{"formula": "aqueous [MoO3(H3SiO4)]⁻", "case": "tetrahedral, singlet, ligand bound by 1 O, protonated at O ×3; ligand, in any protonation state: silicate", "xc": "B3LYP-D4/C-PCM with 12 explicit outer waters", "average Mo–O(ligand) bond length [Å]": 1.883, "mean Mo–O(oxido) bond length [Å]": 1.738, "number of H-bonds donated to outer-shell waters": 2, "number of HOH···solute hydrogen bonds from the outer waters": 6}